Crystal, System, Method, Remark, "Segregation energy E_seg (zero: solute substituting in bulk NiSi2, negative: bound) [eV]"
substitutional Cl on Ni sites at the Σ11 (113)[1-10] symmetric tilt grain boundary of fluorite-type NiSi2, "substituting on the most open Ni site, one solute atom per 0.72 nm²", DFT (r2SCAN), not checked against measurements; the solute relaxes over 1 Å off that site, -1.90